## non-crystalline Bi-Zr-Ta-O (cation ratio Bi:Zr:Ta = 55:23:22)
r2SCAN+rVV10 results
remark: a learned potential made the glass; this method failed its lab check; its conductivities tend to be low
Allen-Feldman thermal conductivity at 100 K: 0.308 W m-1 K-1
Allen-Feldman thermal conductivity at 150 K: 0.418 W m-1 K-1
Allen-Feldman thermal conductivity at 200 K: 0.500 W m-1 K-1
Allen-Feldman thermal conductivity at 250 K: 0.558 W m-1 K-1
Allen-Feldman thermal conductivity at 400 K: 0.649 W m-1 K-1
Allen-Feldman thermal conductivity at 500 K: 0.677 W m-1 K-1

## non-crystalline germanium-tellurium-selenium (15 at.% Ge, 50 at.% Te and 35 at.% Se)
r2SCAN+rVV10 results
remark: a learned potential made the glass; this method failed its lab check; its conductivities tend to be low
Allen-Feldman thermal conductivity at 600 K: 0.121 W m-1 K-1

## non-crystalline germanium-arsenic-selenium (5 at.% Ge, 11 at.% As and 84 at.% Se)
r2SCAN+rVV10 results
remark: a learned potential made the glass; this method failed its lab check; its conductivities tend to be low
Allen-Feldman thermal conductivity at 600 K: 0.139 W m-1 K-1

## amorphous Ge23In17Se60
r2SCAN+rVV10 results
remark: a learned potential made the glass; this method failed its lab check; its conductivities tend to be low
Allen-Feldman thermal conductivity at 100 K: 0.163 W m-1 K-1
Allen-Feldman thermal conductivity at 150 K: 0.175 W m-1 K-1
Allen-Feldman thermal conductivity at 200 K: 0.181 W m-1 K-1
Allen-Feldman thermal conductivity at 250 K: 0.183 W m-1 K-1
Allen-Feldman thermal conductivity at 400 K: 0.186 W m-1 K-1
Allen-Feldman thermal conductivity at 500 K: 0.187 W m-1 K-1

## non-crystalline germanium-antimony-selenium-sulfur (29 at.% Ge, 12 at.% Sb, 37 at.% Se and 22 at.% S)
r2SCAN+rVV10 results
remark: a learned potential made the glass; this method failed its lab check; its conductivities tend to be low
Allen-Feldman thermal conductivity at 100 K: 0.149 W m-1 K-1
Allen-Feldman thermal conductivity at 150 K: 0.161 W m-1 K-1
Allen-Feldman thermal conductivity at 200 K: 0.166 W m-1 K-1
Allen-Feldman thermal conductivity at 250 K: 0.168 W m-1 K-1
Allen-Feldman thermal conductivity at 400 K: 0.171 W m-1 K-1
Allen-Feldman thermal conductivity at 500 K: 0.172 W m-1 K-1

## non-crystalline Zr-Al-Nb-Y-O (cation ratio Zr:Al:Nb:Y = 36:26:23:15)
r2SCAN+rVV10 results
remark: a learned potential made the glass; this method failed its lab check; its conductivities tend to be low
Allen-Feldman thermal conductivity at 100 K: 0.462 W m-1 K-1
Allen-Feldman thermal conductivity at 150 K: 0.663 W m-1 K-1
Allen-Feldman thermal conductivity at 200 K: 0.811 W m-1 K-1
Allen-Feldman thermal conductivity at 250 K: 0.917 W m-1 K-1
Allen-Feldman thermal conductivity at 400 K: 1.09 W m-1 K-1
Allen-Feldman thermal conductivity at 500 K: 1.15 W m-1 K-1

## non-crystalline Si0.538C0.253N0.209:H (9 at.% H, density 2.643 g/cm³)
r2SCAN+rVV10 results
remark: a learned potential made the glass; this method failed its lab check; its conductivities tend to be low
Allen-Feldman thermal conductivity at 100 K: 0.459 W m-1 K-1
Allen-Feldman thermal conductivity at 150 K: 0.710 W m-1 K-1
Allen-Feldman thermal conductivity at 200 K: 0.887 W m-1 K-1
Allen-Feldman thermal conductivity at 250 K: 1.01 W m-1 K-1
Allen-Feldman thermal conductivity at 400 K: 1.21 W m-1 K-1
Allen-Feldman thermal conductivity at 500 K: 1.28 W m-1 K-1

## non-crystalline Sn-Zn-Ga-Al-O (cation ratio Sn:Zn:Ga:Al = 57:20:14:9)
r2SCAN+rVV10 results
remark: a learned potential made the glass; this method failed its lab check; its conductivities tend to be low
Allen-Feldman thermal conductivity at 100 K: 0.428 W m-1 K-1
Allen-Feldman thermal conductivity at 150 K: 0.572 W m-1 K-1
Allen-Feldman thermal conductivity at 200 K: 0.671 W m-1 K-1
Allen-Feldman thermal conductivity at 250 K: 0.742 W m-1 K-1
Allen-Feldman thermal conductivity at 400 K: 0.853 W m-1 K-1
Allen-Feldman thermal conductivity at 500 K: 0.887 W m-1 K-1

## non-crystalline lead-germanium-arsenic-selenium (11.4 at.% Pb, 4.3 at.% Ge, 25.7 at.% As and 58.6 at.% Se)
r2SCAN+rVV10 results
remark: a learned potential made the glass; this method failed its lab check; its conductivities tend to be low
Allen-Feldman thermal conductivity at 600 K: 0.154 W m-1 K-1

## amorphous Hf53Ti47 oxide
r2SCAN+rVV10 results
remark: a learned potential made the glass; this method failed its lab check; its conductivities tend to be low
Allen-Feldman thermal conductivity at 100 K: 0.402 W m-1 K-1
Allen-Feldman thermal conductivity at 150 K: 0.585 W m-1 K-1
Allen-Feldman thermal conductivity at 200 K: 0.728 W m-1 K-1
Allen-Feldman thermal conductivity at 250 K: 0.834 W m-1 K-1
Allen-Feldman thermal conductivity at 400 K: 1.01 W m-1 K-1
Allen-Feldman thermal conductivity at 500 K: 1.06 W m-1 K-1

## amorphous Hf72W28 oxide
r2SCAN+rVV10 results
remark: a learned potential made the glass; this method failed its lab check; its conductivities tend to be low
Allen-Feldman thermal conductivity at 100 K: 0.343 W m-1 K-1
Allen-Feldman thermal conductivity at 150 K: 0.463 W m-1 K-1
Allen-Feldman thermal conductivity at 200 K: 0.554 W m-1 K-1
Allen-Feldman thermal conductivity at 250 K: 0.621 W m-1 K-1
Allen-Feldman thermal conductivity at 400 K: 0.737 W m-1 K-1
Allen-Feldman thermal conductivity at 500 K: 0.774 W m-1 K-1

## non-crystalline germanium-tellurium-selenium (36 at.% Ge, 32 at.% Te and 32 at.% Se)
r2SCAN+rVV10 results
remark: a learned potential made the glass; this method failed its lab check; its conductivities tend to be low
Allen-Feldman thermal conductivity at 100 K: 0.130 W m-1 K-1
Allen-Feldman thermal conductivity at 150 K: 0.137 W m-1 K-1
Allen-Feldman thermal conductivity at 200 K: 0.139 W m-1 K-1
Allen-Feldman thermal conductivity at 250 K: 0.141 W m-1 K-1
Allen-Feldman thermal conductivity at 400 K: 0.142 W m-1 K-1
Allen-Feldman thermal conductivity at 500 K: 0.143 W m-1 K-1

## non-crystalline germanium-arsenic-selenium (34 at.% Ge, 29 at.% As and 37 at.% Se)
r2SCAN+rVV10 results
remark: a learned potential made the glass; this method failed its lab check; its conductivities tend to be low
Allen-Feldman thermal conductivity at 600 K: 0.189 W m-1 K-1

## non-crystalline Zr26.1Y14.7O29.6N29.6
r2SCAN+rVV10 results
remark: a learned potential made the glass; this method failed its lab check; its conductivities tend to be low
Allen-Feldman thermal conductivity at 100 K: 0.487 W m-1 K-1
Allen-Feldman thermal conductivity at 150 K: 0.665 W m-1 K-1
Allen-Feldman thermal conductivity at 200 K: 0.787 W m-1 K-1
Allen-Feldman thermal conductivity at 250 K: 0.870 W m-1 K-1
Allen-Feldman thermal conductivity at 400 K: 0.997 W m-1 K-1
Allen-Feldman thermal conductivity at 500 K: 1.03 W m-1 K-1

## non-crystalline Si0.224C0.645N0.132:H (24 at.% H, density 1.893 g/cm³)
r2SCAN+rVV10 results
remark: a learned potential made the glass; this method failed its lab check; its conductivities tend to be low
Allen-Feldman thermal conductivity at 100 K: 0.338 W m-1 K-1
Allen-Feldman thermal conductivity at 150 K: 0.516 W m-1 K-1
Allen-Feldman thermal conductivity at 200 K: 0.651 W m-1 K-1
Allen-Feldman thermal conductivity at 250 K: 0.751 W m-1 K-1
Allen-Feldman thermal conductivity at 400 K: 0.923 W m-1 K-1
Allen-Feldman thermal conductivity at 500 K: 0.982 W m-1 K-1

## amorphous Hf54Si33Al13 oxide
r2SCAN+rVV10 results
remark: a learned potential made the glass; this method failed its lab check; its conductivities tend to be low
Allen-Feldman thermal conductivity at 600 K: 0.757 W m-1 K-1

## non-crystalline Si0.667N0.333:H (0.2 at.% H, density 2.9 g/cm³)
r2SCAN+rVV10 results
remark: a learned potential made the glass; this method failed its lab check; its conductivities tend to be low
Allen-Feldman thermal conductivity at 100 K: 0.447 W m-1 K-1
Allen-Feldman thermal conductivity at 150 K: 0.661 W m-1 K-1
Allen-Feldman thermal conductivity at 200 K: 0.803 W m-1 K-1
Allen-Feldman thermal conductivity at 250 K: 0.896 W m-1 K-1
Allen-Feldman thermal conductivity at 400 K: 1.03 W m-1 K-1
Allen-Feldman thermal conductivity at 500 K: 1.08 W m-1 K-1

## non-crystalline Bi-Pb-O (cation ratio Bi:Pb = 68:32)
r2SCAN+rVV10 results
remark: a learned potential made the glass; the cells have voids; this method failed its lab check; its conductivities tend to be low
Allen-Feldman thermal conductivity at 100 K: 0.213 W m-1 K-1
Allen-Feldman thermal conductivity at 150 K: 0.276 W m-1 K-1
Allen-Feldman thermal conductivity at 200 K: 0.320 W m-1 K-1
Allen-Feldman thermal conductivity at 250 K: 0.350 W m-1 K-1
Allen-Feldman thermal conductivity at 400 K: 0.394 W m-1 K-1
Allen-Feldman thermal conductivity at 500 K: 0.406 W m-1 K-1

## amorphous As2S3
r2SCAN+rVV10 results
remark: a learned potential made the glass; this method failed its lab check; its conductivities tend to be low
Allen-Feldman thermal conductivity at 600 K: 0.204 W m-1 K-1

## non-crystalline antimony-tellurium-selenium (11 at.% Sb, 50 at.% Te and 39 at.% Se)
r2SCAN+rVV10 results
remark: a learned potential made the glass; this method failed its lab check; its conductivities tend to be low
Allen-Feldman thermal conductivity at 600 K: 0.152 W m-1 K-1

## amorphous Si94Ca6 oxynitride with 52% N
r2SCAN+rVV10 results
remark: a learned potential made the glass; this method failed its lab check; its conductivities tend to be low
Allen-Feldman thermal conductivity at 600 K: 1.45 W m-1 K-1

## non-crystalline Hf-Al-Ti-O (cation ratio Hf:Al:Ti = 67:22:11)
r2SCAN+rVV10 results
remark: a learned potential made the glass; this method failed its lab check; its conductivities tend to be low
Allen-Feldman thermal conductivity at 600 K: 1.05 W m-1 K-1

## non-crystalline Ti-Ta-La-O (cation ratio Ti:Ta:La = 63:24:13)
r2SCAN+rVV10 results
remark: a learned potential made the glass; this method failed its lab check; its conductivities tend to be low
Allen-Feldman thermal conductivity at 100 K: 0.420 W m-1 K-1
Allen-Feldman thermal conductivity at 150 K: 0.606 W m-1 K-1
Allen-Feldman thermal conductivity at 200 K: 0.743 W m-1 K-1
Allen-Feldman thermal conductivity at 250 K: 0.842 W m-1 K-1
Allen-Feldman thermal conductivity at 400 K: 1.01 W m-1 K-1
Allen-Feldman thermal conductivity at 500 K: 1.06 W m-1 K-1

## non-crystalline Zr-Bi-Ti-O (cation ratio Zr:Bi:Ti = 50:25:25)
r2SCAN+rVV10 results
remark: a learned potential made the glass; this method failed its lab check; its conductivities tend to be low
Allen-Feldman thermal conductivity at 600 K: 0.994 W m-1 K-1